Computed values

free-standing (101) slab of tetragonal (P42/nmc) HfO2 with 6 cation layers, indexed on a 3.6 × 3.6 × 5.2 Å cell, bare, doped with 1 Y for Hf and 1 interstitial H per 45 Å² cell, dopants in the outermost cation layer by r²SCAN+rVV10 (remark: not checked against measurements; the doped film is only metastable) → solution energy (taking up bixbyite Y2O3 and H2O and giving off monoclinic HfO2) -2.067 eV per Y, doping-induced shift of the dopant-side vacuum level relative to the far-side vacuum level -1.47 eV
M-phase (P21/c) ZrO2 (-111) film with 6 layers of metal ions and vacuum on both sides, bare, defects per 44 Å²: 2 Y on Zr and 1 V_O, dopant position: cation layer 1 (surface) by LDA on r²SCAN+rVV10 geometries (remark: not checked against measurements) → energy of solution of cubic bixbyite Y2O3 with formation of monoclinic ZrO2 -0.357 eV per Y, doping-induced shift of the dopant-side vacuum level relative to the far-side vacuum level -1.01 eV
free-standing (101) slab of tetragonal (P42/nmc) Hf0.5Zr0.5O2 with 6 cation layers, indexed on a 3.6 × 3.6 × 5.2 Å cell, Hf and Zr in alternate planes, bare, doped with 2 Y for Hf and 1 O vacancy per 45 Å² cell, dopants in the outermost cation layer by r²SCAN+rVV10 (remark: not checked against measurements; the doped film is only metastable) → energy of solution of cubic bixbyite Y2O3 with formation of monoclinic HfO2 -0.866 eV per Y, doping-induced shift of the dopant-side vacuum level relative to the far-side vacuum level -0.12 eV